Computed values

Within r²SCAN on r²SCAN+rVV10 geometries, a C atom (bonded to H, O and 2 C) of intact adsorbed AlMe2(OiPr) on low-cristobalite SiO2 (101) facet carrying trimethylsilyloxy groups at 2.4/nm² and OH at 2.4/nm² (θ = 0.61 nm⁻²) (remark: one of several forms of this termination) is found to have a ground-state partial charge on C from Bader analysis of 0.60 e, a Bader atomic charge q(C) in the core-hole final state, hole charge counted of -0.54 e and a Bader electron gain ΔN of the adsorbate in response to core ionization (overestimates the transferred charge) of 0.09.